When Mo(CO)6 adsorbed on amorphous InGaZnO4 with 6.9 OH per nm² (1.16 nm² cell) is calculated with transition-state theory on ωB97M-V//r2SCAN+rVV10 (remark: not checked against measurements; one patch of a glass that a learned potential made; the slab has a lower form), the Arrhenius activation energy of molecular desorption at 250 °C is 0.66 eV, the log10 of the molecular desorption rate constant in s⁻¹ at 150 °C is 9.1, the log10 of the molecular desorption rate constant in s⁻¹ at 250 °C is 10.6, the log10 of the molecular desorption rate constant in s⁻¹ at 350 °C is 11.6 and the log10 of the molecular desorption rate constant in s⁻¹ at 450 °C is 12.4.
We ran r2SCAN+rVV10 on bis(tert-butylimido)bis(dimethylamido)molybdenum adsorbed on methyl-functionalized amorphous SiO2 (model of SiOCH) with 2.8 Si-CH3/nm² and 1.4 OH/nm² (1.45 nm² supercell) (remark: one patch of a glass that a learned potential made; the slab may have a lower form) and found that its d(N_ads–H_surf), shortest is 1.71 Å and its adsorbate net charge from Bader analysis is 0.08 e.
When SiBrCH3(ads) → SiCH3(ads) + Br(ads) on Si-terminated TaSi2(10-12) is calculated with optB88-vdW//rev-vdW-DF2 (remark: the same calculation in rev-vdW-DF2 missed its lab check), the activation energy from the adsorbed reactant is 0.19 eV.
We ran HSE06-D3(BJ)//r2SCAN+rVV10 on the etch step (*Si)2(*SiCl)SiCl + NH3(g) → (*Si)2(*SiCl)Si(NH2) + HCl(g) (NH3 replacing Cl) on Cl-terminated Si(100)-(2×1) (one Cl per dimer atom) (1.18 nm² surface cell) (remark: its k-points omit Γ, so the gap may be too wide) and found that its theoretical pre-reaction bandgap of the thin slab with surface states is 1.95 eV, its pre-reaction highest occupied energy level of the slab with respect to vacuum is -6.55 eV, its energy of the lowest unoccupied state of the initial slab, referenced to vacuum is -4.60 eV, its theoretical thin-slab E_gap incl. surface states after reaction and desorption of any volatile product is 1.96 eV, its highest occupied energy level of the slab relative to vacuum after the reaction step and removal of any gaseous product is -6.26 eV and its vacuum-aligned lowest unoccupied level of the product slab, free of gaseous products is -4.30 eV.
We ran r2SCAN molecular dynamics on one impact of a neutral 35 eV Ar atom on clean monoclinic HfO2(-111) surface (incident along the normal, aimed at a point 0.1 Å from the highest atom, which is O, on a line that passes 0.10 Å from O at the top and 1.82 Å from Hf 0.9 Å below the top, slab at 0 K, at the moment of the greatest force on the projectile) (remark: one trajectory, not a mean) and found that its force acting on the projectile is 34.3 eV/Å, its internuclear distance between the projectile and the closest O atom is 1.49 Å, its depth of the incident particle beneath the highest host atom (negative when above) is -1.01 Å and its instantaneous projectile kinetic energy is 11.29 eV.
When the recoil ejection of NH from the surface of β-Si3N4(0001) surface with 6.0 NH2/nm² and 6.0 NH/nm² (single trajectory, recoil energy 11.26 eV, whole NH group kicked along the outward surface normal, 2 N–Si bonds to the surface, group's N atom 2.35 Å below the topmost atom, 1.50 nm² cell, 0 K) is calculated with r2SCAN molecular dynamics, the kinetic energy of NH along the surface normal at t = 71.56 fs is 0.27 eV, the kinetic energy of NH along the surface normal at t = 98.56 fs is 0.29 eV and the kinetic energy of NH along the surface normal at t = 124.04 fs is 0.29 eV.
When a Zr atom (bonded to 4 N, and to 2 O of the surface) of intact adsorbed Zr(NMe2)4 on Mo(110) with one threefold-site O atom per two top-layer Mo atoms (2×1 periodicity) (θ = 0.89 nm⁻²) is calculated with RPBE ΔSCF on r2SCAN+rVV10 geometries (remark: its lab check passed, but had no case like this; partly dissociated, with a bond stretched by over 18%; its calibration, in a metal, may not carry over; less sure for a transition metal in a compound), the Zr 3d5/2 binding energy (referenced to the Fermi level, calibrated to one measured line) is 180.65 eV.
When Ti on Ga's site in CuAu-I ordered InGaAs2 (space group P-4m2) (an ordered alloy, in its lowest form at each charge) is calculated with DFT (r2SCAN) (remark: one charge would lose its carrier to a band; not checked against measurements), the transition level ε(+/0) measured from the VBM is 0.31 eV, the pressure coefficient of the (+1/0) transition level relative to the valence band maximum is -2 meV/GPa and the pressure coefficient of E_C − ε(+1/0) is 98 meV/GPa.
We ran r2SCAN+rVV10//rev-vdW-DF2 on CH3C(CH2)CH3(ads) → CH3C(CH2)CH2(ads) + H(ads) on the Ru(10-15) surface (remark: not checked against measurements) and found that its reaction energy relative to isolated adsorbed species, without coadsorbate interactions is -0.71 eV.
When an isolated [100] wire in vacuum, 0.85 nm in diameter, of TiAl (space group P4/mmm, No. 123) (indices of the four-atom cell, 14 atoms per repeat, as Al7Ti7, in a competing spin state with moments of up to 1.25 μB that sum to 3.53 μB) is calculated with RPBE on rescaled r2SCAN geometries (remark: not checked against measurements; another spin state competes), the ballistic conductance per unit cross-sectional area along the wire at room temperature is 0.372 ×10¹⁵ S/m².